Calculations on P substituting for Te (site 2 of 2) in Sn6S2SeTe3 (C2/m) (1 in 9) with r2SCAN+rVV10 (remark: doubtful: the cells may differ in a second way, such as a distortion that only some of them made, so their differences needn't come from the stated change) yield a substitution energy of 0.61 eV.
Calculations on SrBeSbH (P3m1) with PET-OMat-S (machine-learned potential) yield an energy of formation of -0.60 eV/atom.